DFT results

Compound & Case & Method & Remark & Thermochemical threshold at 0 K [eV] \\
\hline
electron-impact ion-pair formation from gas-phase V(SH) giving V⁺ + SH⁻ & - & r²SCAN-D4//ωB97X-D3(BJ) & not checked against measurements & 7.99 \\
the gas-phase dissociative ionization e⁻ + SiFCl2I → SiFCl2 + I⁺ + 2 e⁻ & - & B2GP-PLYP-D3(BJ)//ωB97X-D3(BJ) & not checked against measurements & 13.44 \\
electron-impact ion-pair formation from gas-phase MoSF4 giving MoF4⁺ and S⁻ & - & r²SCAN-D4//ωB97X-D3(BJ) & not checked against measurements & 11.31 \\
H⁻ production by DEA to gas-phase WH2Cl2 with WHCl2 as the neutral fragment & - & r²SCAN-D4//ωB97X-D3(BJ) & not checked against measurements & 2.29 \\
gas-phase dissociative ionization e⁻ + TeH(SiMe3) → TeH + SiMe3⁺ + 2 e⁻ & - & B2GP-PLYP-D3(BJ)//ωB97X-D3(BJ) & not checked against measurements & 9.09 \\
gas-phase dissociative electron attachment e⁻ + SiF2(OEt) → SiF(OEt) + F⁻ & - & CCSD(T)//ωB97X-D3(BJ) & not checked against measurements & 1.15 \\
the gas-phase ion-pair formation e⁻ + NEtMe2 → CH2NMe2⁺ + CH3⁻ + e⁻ & parent molecule: ethyldimethylamine & CCSD(T)//ωB97X-D3(BJ) & not checked against measurements & 8.83 \\
dissociative ionization of gaseous CoF2(NH2) to CoF2⁺ + NH2 + 2e⁻ by electron impact & - & CCSD(T)//ωB97X-D3(BJ) & not checked against measurements & 12.88 \\
gas-phase dissociative electron attachment e⁻ + GeH2(iBu) → GeH(iBu)⁻ + H & - & CCSD(T)//ωB97X-D3(BJ) & not checked against measurements & 1.52 \\
electron-induced loss of a singly charged bromine cation from gas-phase FeBr(CO) leaving neutral Fe(CO) and 2 free electrons & - & PBE0-D3(BJ)//ωB97X-D3(BJ) & not checked against measurements; a ground state's spin is unsure & 16.04 \\
gas-phase ion-pair formation e⁻ + TeH(SMe) → TeH⁻ + SMe⁺ + e⁻ & - & ωB97M-V//ωB97X-D3(BJ) & not checked against measurements & 9.23 \\
electron-impact ion-pair formation from gas-phase NbFCl2 giving NbCl2⁺ and F⁻ & - & r²SCAN-D4//ωB97X-D3(BJ) & not checked against measurements & 10.60 \\
I⁻ production by DEA to gas-phase SiCl2I2 with SiCl2I as the neutral fragment & - & PBE0-D3(BJ)//ωB97X-D3(BJ) & not checked against measurements & -0.02 \\
gas-phase dissociative ionization e⁻ + AlMe2(SH) → AlMe(SH)⁺ + CH3 + 2 e⁻ & - & PBE0-D3(BJ)//ωB97X-D3(BJ) & not checked against measurements & 10.12 \\
electron-induced loss of a singly charged chlorine cation from gas-phase SbOCl3 leaving neutral SbOCl2 and 2 free electrons & - & PBE0-D3(BJ)//ωB97X-D3(BJ) & not checked against measurements & 15.55 \\
gas-phase dissociative ionization e⁻ + Si(CH2SiMe3)F3 → SiF3 + CH2SiMe3⁺ (rearranged) + 2 e⁻ & - & r²SCAN-D4//ωB97X-D3(BJ) & not checked against measurements & 10.67 \\
gas-phase dissociative ionization e⁻ + GeCl2(SMe2) → GeCl2⁺ + Me2S + 2 e⁻ & - & ωB97M-V//ωB97X-D3(BJ) & not checked against measurements & 10.91 \\
the gas-phase dissociative electron attachment e⁻ + AsMe2(iPr) → AsMe(iPr)⁻ + CH3 & - & r²SCAN-D4//ωB97X-D3(BJ) & not checked against measurements & 1.81 \\
electron-induced loss of a singly charged chlorine cation from gas-phase AlCl(OH) leaving neutral Al(OH) and 2 free electrons & - & PBE0-D3(BJ)//ωB97X-D3(BJ) & not checked against measurements & 16.07 \\
the gas-phase dissociative electron attachment e⁻ + GeF2Cl2 → GeFCl2 + F⁻ & - & r²SCAN-D4//ωB97X-D3(BJ) & not checked against measurements & 1.78 \\
process LuO(g) + e⁻ → Lu(g) + O⁺(g) + 2e⁻ & - & B2GP-PLYP-D3(BJ)//ωB97X-D3(BJ) & not checked against measurements; includes a large, rough spin-orbit shift; an atom's spin-orbit lowering may be too small & 20.51 \\
H⁻ production by DEA to gas-phase PtH2 with PtH as the neutral fragment & - & PBE0-D3(BJ)//ωB97X-D3(BJ) & not checked against measurements; includes a large, rough spin-orbit shift & 2.34 \\
electron-impact ion-pair formation from gas-phase MnCl(CO)2 giving Mn(CO)2⁺ and Cl⁻ & - & ωB97M-V//ωB97X-D3(BJ) & not checked against measurements & 7.09 \\
electron-induced loss of a singly charged hydrogen cation from gas-phase CHFCl leaving neutral CFCl and 2 free electrons & - & CCSD(T)//ωB97X-D3(BJ) & not checked against measurements & 16.77 \\
gas-phase dissociative ionization e⁻ + La(iPr-fmd) → La⁺ + iPr-fmd + 2 e⁻ & iPr-fmd: N,N'-diisopropylformamidinato & ωB97M-V//ωB97X-D3(BJ) & not checked against measurements; a ground state's spin is unsure; an atom's spin-orbit lowering may be too small & 10.00 \\
the gas-phase dissociative electron attachment e⁻ + CoCl2(py) → CoCl2⁻ + pyridine & py: pyridine & PBE0-D3(BJ)//ωB97X-D3(BJ) & not checked against measurements & -1.09 \\
gas-phase dissociative electron attachment e⁻ + SiMe2(NEtMe) → SiMe2 + NEtMe⁻ & - & r²SCAN-D4//ωB97X-D3(BJ) & not checked against measurements & 2.44 \\
gas-phase dissociative ionization e⁻ + AcOtBu → (CH3)3COCO⁺ (as loosely held pieces) + CH3 + 2 e⁻ & parent molecule: tert-butyl acetate & PBE0-D3(BJ)//ωB97X-D3(BJ) & - & 9.54 \\
Cl-loss channel forming GeCl2(NC4H8)⁻ in DEA to gaseous GeCl3(NC4H8) & ligand: pyrrolidino & B2GP-PLYP-D3(BJ)//ωB97X-D3(BJ) & not checked against measurements & 0.78 \\
dissociative ionization of gaseous GeCl(NH2)2 to GeCl(NH2)⁺ + NH2 + 2e⁻ by electron impact & - & PBE0-D3(BJ)//ωB97X-D3(BJ) & not checked against measurements & 10.88 \\
gas-phase dissociative ionization e⁻ + MnMe(CO)3 → Mn(CO)3 + CH3⁺ + 2 e⁻ & - & PBE0-D3(BJ)//ωB97X-D3(BJ) & not checked against measurements; a ground state's spin is unsure & 11.85 \\
the gas-phase dissociative electron attachment e⁻ + ZnMeEt → ZnEt⁻ + CH3 & - & r²SCAN-D4//ωB97X-D3(BJ) & not checked against measurements & 2.18 \\